Computed values

TiCoGe2 (Pbam) by r²SCAN => nearest neighbours (Co–Ge) 2.35 Å, nearest neighbours (Ti–Ge) 2.60 Å